{"compound": "Rh (metallic rhodium)", "space_group": "No. 225", "system": "decohesion at a (111) layer of interstitial hydrogen atoms, 4.0 H per nm² or 1 per 4 primitive cells of the plane, neutral cell, cut between atomic planes 2.19 Å apart", "method": "r2SCAN+rVV10 on r2SCAN geometries", "segregation energy per H atom from the bulk to the relaxed fracture surface (negative for an embrittler) [eV]": -0.87, "relative change in relaxed work of separation with respect to the pure crystal [%]": -10.5}